Calculated properties

Rh3Al2Sn [P4/mmm]
functional: DFT-r2SCAN
crystal density: 9.22 g/cm3
energy above the lowest-energy combination of other phases: 99 meV/atom
crystal binding energy relative to isolated atoms: 5.30 eV atom⁻¹
total DOS at the Fermi energy: 0.31 per eV per atom

SnV2Br6 [P312]
functional: r2SCAN+rVV10
crystal density: 4.49 g/cm3
energy above the lowest-energy combination of other phases: 58 meV/atom
crystal binding energy relative to isolated atoms: 3.54 eV atom⁻¹

Mg5TeSe3S [R-3m]
functional: DFT-r2SCAN
crystal density: 4.10 g/cm3
energy above the lowest-energy combination of other phases: 55 meV/atom
crystal binding energy relative to isolated atoms: 3.51 eV atom⁻¹

PaCo3 [P63/mmc]
functional: DFT-r2SCAN
crystal density: 12.37 g/cm3
energy above the lowest-energy combination of other phases: 42 meV/atom
crystal binding energy relative to isolated atoms: 5.27 eV atom⁻¹
total DOS at the Fermi energy: 0.56 per eV per atom

Si4N5 [C2/m]
functional: DFT-r2SCAN
crystal density: 3.01 g/cm3
energy above the lowest-energy combination of other phases: 81 meV/atom
crystal binding energy relative to isolated atoms: 5.89 eV atom⁻¹

Ba2Mg2Zn2B3As4N3 [P-1]
functional: DFT-r2SCAN
crystal density: 4.38 g/cm3
energy above the lowest-energy combination of other phases: 58 meV/atom
crystal binding energy relative to isolated atoms: 4.51 eV atom⁻¹

Cu16Cd8Sn7TcTe24Se8 [Cm]
functional: r2SCAN+rVV10
crystal density: 6.06 g/cm3
energy above the lowest-energy combination of other phases: 55 meV/atom
crystal binding energy relative to isolated atoms: 3.21 eV atom⁻¹

NH4Cu2Mg2Cl7 [Pc]
functional: DFT-r2SCAN
crystal density: 2.46 g/cm3
crystal binding energy relative to isolated atoms: 3.32 eV atom⁻¹

cubic barium zirconate
functional: DFT-r2SCAN
crystal density: 6.17 g/cm3
energy above the lowest-energy combination of other phases: -52 meV/atom
crystal binding energy relative to isolated atoms: 6.83 eV atom⁻¹
lab value: density = 6.26 g/cm³ (pycnometry)

KCo20As6 [P-3m1]
functional: DFT-r2SCAN
crystal density: 7.65 g/cm3
energy above the lowest-energy combination of other phases: 92 meV/atom
crystal binding energy relative to isolated atoms: 4.21 eV atom⁻¹
total DOS at the Fermi energy: 0.72 per eV per atom

Ti3Os5Ge2 [P4/mbm], spin-paired calculation
functional: DFT-r2SCAN
crystal density: 13.55 g/cm3
crystal binding energy relative to isolated atoms: 6.41 eV atom⁻¹
total DOS at the Fermi energy: 0.222 per eV per atom

Ti8C2N3 [C2/m]
functional: DFT-r2SCAN
crystal density: 4.84 g/cm3
energy above the lowest-energy combination of other phases: 30 meV/atom
crystal binding energy relative to isolated atoms: 6.48 eV atom⁻¹
total DOS at the Fermi energy: 0.51 per eV per atom

MgZnBe2Te4 [I-4]
functional: r2SCAN+rVV10
crystal density: 4.88 g/cm3
energy above the lowest-energy combination of other phases: 31 meV/atom
crystal binding energy relative to isolated atoms: 3.25 eV atom⁻¹

Hf3Si3As2Te [P4/nmm]
functional: DFT-r2SCAN
crystal density: 8.53 g/cm3
energy above the lowest-energy combination of other phases: 14 meV/atom
crystal binding energy relative to isolated atoms: 5.33 eV atom⁻¹
total DOS at the Fermi energy: 0.26 per eV per atom

RbZnSb [P4/nmm]
functional: r2SCAN+rVV10
crystal density: 4.97 g/cm3
energy above the lowest-energy combination of other phases: 51 meV/atom
crystal binding energy relative to isolated atoms: 2.20 eV atom⁻¹
total DOS at the Fermi energy: 0.14 per eV per atom

CaV7O8 [Fm-3m]
functional: r2SCAN+U
crystal density: 5.19 g/cm3
energy above the lowest-energy combination of other phases: 37 meV/atom

Dy10TiSi9O34 [Cm]
functional: DFT-r2SCAN
crystal density: 5.69 g/cm3
energy above the lowest-energy combination of other phases: 44 meV/atom

Ca3V5O12 [R-3c]
functional: r2SCAN+U
crystal density: 3.93 g/cm3
energy above the lowest-energy combination of other phases: -1 meV/atom

NaMgH3 (sodium magnesium hydride) [P63/mmc]
functional: r2SCAN+rVV10
crystal density: 1.35 g/cm3
energy above the lowest-energy combination of other phases: 85 meV/atom
crystal binding energy relative to isolated atoms: 2.22 eV atom⁻¹

Mn3Fe10Au3N14 [R-3m]
functional: DFT-r2SCAN
crystal density: 7.68 g/cm3
energy above the lowest-energy combination of other phases: 107 meV/atom
crystal binding energy relative to isolated atoms: 4.57 eV atom⁻¹
total DOS at the Fermi energy: 0.29 per eV per atom

CaY2HfTe6 [P-31m]
functional: r2SCAN+rVV10
crystal density: 5.79 g/cm3
crystal binding energy relative to isolated atoms: 4.73 eV atom⁻¹

Pb3O4 (lead(II,IV) oxide) [P21/c]
functional: DFT-r2SCAN
crystal density: 8.45 g/cm3
energy above the lowest-energy combination of other phases: 48 meV/atom
crystal binding energy relative to isolated atoms: 3.95 eV atom⁻¹
lab value: Pb3O4 (minium, P42/mbc): density = 9.1 g/cm³ (given as specific gravity); Pb3O4 (tetragonal, P42/mbc): cohesive energy = 3.3927 eV per atom (0 K)

HfW2O8 (hafnium tungstate) [P-31c]
functional: r2SCAN+rVV10
crystal density: 6.74 g/cm3
energy above the lowest-energy combination of other phases: 70 meV/atom
crystal binding energy relative to isolated atoms: 6.89 eV atom⁻¹

Zr5AgHg2 [P42/mcm]
functional: DFT-PBEsol
crystal density: 9.82 g/cm3
energy above the lowest-energy combination of other phases: 40 meV/atom
total DOS at the Fermi energy: 0.83 per eV per atom

PbSn4O10 [P42/mnm]
functional: r2SCAN+rVV10
crystal density: 7.54 g/cm3
energy above the lowest-energy combination of other phases: 7 meV/atom
crystal binding energy relative to isolated atoms: 4.79 eV atom⁻¹

CrMn5RhIr5Pd [P4/mmm]
functional: DFT-r2SCAN
crystal density: 13.87 g/cm3
energy above the lowest-energy combination of other phases: 17 meV/atom
crystal binding energy relative to isolated atoms: 5.39 eV atom⁻¹
total DOS at the Fermi energy: 0.61 per eV per atom

Fe2CoSi3 [Cmmm]
functional: DFT-r2SCAN
crystal density: 6.83 g/cm3
energy above the lowest-energy combination of other phases: 84 meV/atom
crystal binding energy relative to isolated atoms: 4.95 eV atom⁻¹
total DOS at the Fermi energy: 0.32 per eV per atom

Cs7SbTe2 [Immm]
functional: r2SCAN+rVV10
crystal density: 4.06 g/cm3
energy above the lowest-energy combination of other phases: 21 meV/atom
crystal binding energy relative to isolated atoms: 2.29 eV atom⁻¹

OsBeSi [I4mm]
functional: DFT-r2SCAN
crystal density: 11.14 g/cm3
energy above the lowest-energy combination of other phases: 7 meV/atom
crystal binding energy relative to isolated atoms: 6.04 eV atom⁻¹

GaVO4 (gallium vanadate) [P-1]
functional: DFT-r2SCAN
crystal density: 4.08 g/cm3
energy above the lowest-energy combination of other phases: -20 meV/atom
crystal binding energy relative to isolated atoms: 5.48 eV atom⁻¹

Al16Hf6GeSiO40 [Pmm2]
functional: r2SCAN0
crystal density: 5.53 g/cm3

ZnAu2O4 [Fddd]
functional: DFT-r2SCAN
crystal density: 9.08 g/cm3
crystal binding energy relative to isolated atoms: 3.31 eV atom⁻¹